Simulation summary

When Ni2CoPtAl4 in P4/mmm (fixed Ru2CoPtAl4 cell) is calculated with WC, the mean density of states in a window of roughly ±0.2 eV centred on EF is 0.463 states/eV per atom, the spin polarization near the Fermi level is 4.78 % and the largest local spin magnetic moment μ_spin is 0.443 μB.

We ran PBEsol on VWN2 in Pmm2 and found that its unit-cell edge length a is 2.745 Å, its length of lattice vector b is 2.801 Å, its c-axis lattice parameter is 4.824 Å, its mass density is 11.76 g/cm^3, its ⟨dNN⟩ is 2.106 Å and its minimum first-shell distance around V is 2.101 Å.